First-principles data

At the HSE level, hexagonal ordered NdNiGe0.5Si0.5 (space group P-6m2) shows a density of states within about 0.2 eV of the Fermi level of 0.579 states/eV per atom, a spin polarisation near the Fermi level of -36.21 % and a largest spin moment on one atom of 3.041 μB.

According to LDA, cubic InNi4Zr (space group F-43m) has a density of states within about 0.2 eV of the Fermi level of 0.831 states/eV per atom.

At the r2SCAN+rVV10 level, rhombohedral SnAlSbTe4 (space group R3m) shows a density of states within about 0.2 eV of the Fermi level of 0.084 states/eV per atom.

According to WC, tetragonal AgNbHf (space group P4/nmm) has a density of states within about 0.2 eV of the Fermi level of 0.836 states/eV per atom.

At the optB86b-vdW level, cubic Cr7Ge (space group Pm-3) (under biaxial strain of +1% in the (001) plane) shows a density of states within about 0.2 eV of the Fermi level of 0.949 states/eV per atom, an energy relative to the unstrained cell of 3.559 meV/atom and a mean in-plane stress, positive in tension of 4.785 GPa.

According to GGA-PBEsol, monoclinic IrCo2V3 (space group C2/m) has a density of states within about 0.2 eV of the Fermi level of 1.134 states/eV per atom.

According to LDA, Sc2Se (space group P63/mmc) has a density of states within about 0.2 eV of the Fermi level of 1.794 states/eV per atom.

At the LDA (VWN) level, tetragonal HgNi2FeN (space group P4/mmm) (constrained to the FeNi2ZnN lattice) shows a density of states within about 0.2 eV of the Fermi level of 0.902 states/eV per atom, a spin polarisation near the Fermi level of -20.34 % and a largest spin moment on one atom of 1.668 μB.

According to PBEsol+SOC, cubic IrMoV2 (space group Fm-3m) has a density of states within about 0.2 eV of the Fermi level of 1.077 states/eV per atom.

According to r²SCAN, hexagonal Zr3Sc (space group P-6m2) has a density of states within about 0.2 eV of the Fermi level of 1.019 states/eV per atom, a mean Fermi velocity of 2.434 10⁵ m/s, a Drude plasma energy (mean over directions) of 2.870 eV, a Drude plasma energy (in the basal plane) of 3.203 eV, a Drude plasma energy (along c) of 2.046 eV and a resistivity times mean free path, ρλ (mean over directions) of 20.47 10⁻¹⁶ Ω m².

At the rMGGAC level, cubic Y3MgN (space group Pm-3m) (+3% biaxial strain parallel to (001), zero out-of-plane strain) (remark: doubtful: the average over energy may be far from the value at the Fermi level itself, and can even change the other way) shows a density of states within about 0.2 eV of the Fermi level of 0.570 states/eV per atom.

At the HSE level, TiNbNi2Zn2 (space group P-3m1) (-2% uniaxial strain along [1-100]) shows a density of states within about 0.2 eV of the Fermi level of 0.349 states/eV per atom, an energy relative to the unstrained cell of 3.560 meV/atom and a uniaxial stress, positive in tension of -4.371 GPa.